First-principles data

Calculations on MoSi₄Ta₇ in Immm (close pair) with HSE (remark: doubtful: it includes the strain energy of another functional's geometry) yield a pair association energy (negative favors association) of 0.157 eV.
With GGA-PBEsol, we obtain for AsCuIn₂Te₂ in F222 (remark: doubtful: it relaxed to a cell whose proportions differ from the given one's by over 8%) a K0 of 53 GPa.
With GGA-PBEsol, we obtain for magnesium on the silver site in AgLa₄Zn₃ in P4/mmm (1 in 4) a substitution energy of 0.3 eV.
With N12, we obtain for a thin film exposing the (100) face of Sb₅ScY₄ (about 14 Å thick ({310} on the underlying cubic axes)) a work function Φ of 3.8 eV.
Calculations on Zn3SeTe2 in P63mc with GGA-PBEsol yield a directionally averaged hole effective mass (harmonic mean) of 0.208 mₑ, a Voigt–Reuss–Hill shear modulus of 24.29 GPa, a Young's modulus (Voigt–Reuss–Hill average) of 63.31 GPa, an elastic stiffness coefficient c11 of 87.81 GPa and an elastic stiffness coefficient c12 of 39.94 GPa.
With r²SCAN, we obtain for CoNi₂Si₁₀Ti₂ in R3̄m an a-axis length of 3.678 Å and a unit-cell parameter c of 54.52 Å.
Calculations on platinum at a substitutional site in W (1 in 32) with DFT-LDA (remark: doubtful) yield a substitution energy of 0.9 eV.
With GGA-PBEsol, we obtain for the MgNi₂Ta (110) surface in P4/mmm (6.5 Å film) a surface energy γ of 1.8 J/m².
Calculations on Mo₂SSe₇W₂ in P3m1 with HSEsol yield a calculated widest band gap in the vicinity of the Fermi level of 1.018 eV and a calculated HOMO-LUMO gap of 1.018 eV.
Calculations on germanium on the bismuth site in Au₅BiCu in P4/mmm (1 in 4) with AM05 (remark: doubtful: it includes the strain energy of another functional's geometry) yield a substitution energy of 0.6 eV.
With r²SCAN, we obtain for AgInLaSr in F4̄3m a formation energy per atom of -0.4 eV/atom.
Calculations on a neutral B-on-Ga antisite in Sc2Rh5GaB2 in P4/mbm (40-atom cell) with r²SCAN yield a DOS near EF (about ±0.4 eV) of 0.295 states/eV per atom.